DFT results

P at the coincidence interface of Rh(111) with cubic (3C) SiC(111) terminated by Si, area per solute 0.75 nm², supercell with 4:3 surface cells, rotation angle 30°, in-plane strains in SiC of 0.7% and 0.7% / DFT (PBEsol) (remark: not checked against measurements; an idealized interface, with no sites tried inside the SiC) / segregation energy at the most stable site, relative to a substitutional site in bulk Rh (negative = favorable segregation) -0.42 eV